First-principles data

Task: estimate the DFT-PBE result for the (110) face of cubic TiPtSi in F-43m, no. 216 (4.2 Å film).
Answer: surface energy 1.9 J/m²

Q: What does DFT-PBEsol give for the (001) face of tetragonal stannous fluoride (12.4 Å film)?
A: The electron affinity is 2.3 eV.

Task: estimate the DFT-PBE result for rhombohedral InGaPSb in R3m, no. 160.
Answer: formation energy -0.1 eV per atom

Q: What does DFT-PBEsol give for the (110) surface of TiTaAl2 in Pmmm (6.9 Å film)?
A: The surface energy is 2.0 J/m².

Q: What does optB86b-vdW give for rhombohedral KNaTaNbO₆ in R3m, no. 160 (remark: doubtful: it includes the strain energy of another functional's geometry)?
A: The formation energy is -2.7 eV per atom.

Task: estimate the DFT-PBEsol result for the (110) surface of TiVC2 in P4/mmm (8.4 Å film).
Answer: work function 4.2 eV

Q: What does SCAN give for Hf2ZrTiO8 in P-42m?
A: The theoretical band gap is 3.8 eV.

Q: What does DFT-PBEsol give for the (110) surface of Hf4ZrC5 in C2/m (9.3 Å film)?
A: The work function is 3.7 eV.

Task: estimate the r²SCAN+D3(BJ) result for the (001) face of fcc strontium (9.0 Å film) (remark: doubtful: it includes the strain energy of another functional's geometry).
Answer: surface energy 0.4 J/m²

Q: What does DFT-r2SCAN give for the (001) face of monoclinic Ni₃Sn₄ in C2/m, no. 12 (5.0 Å film)?
A: The mean distance to the nearest neighbour is 2.536 Å, the distance between the film's outermost nuclei is 2.965 Å and the shortest distance between two atoms is 2.517 Å.

Task: estimate the DFT-PBE result for the (10-10) surface of CoZn in P63/mmc (9.0 Å film).
Answer: surface energy 1.1 J/m²

Q: What does DFT-PBEsol give for Na substituting for K in KCrS2 in R-3m (1 in 7)?
A: The net spin moment of the cell is 21 μB and the largest spin moment on one atom is 2.739 μB.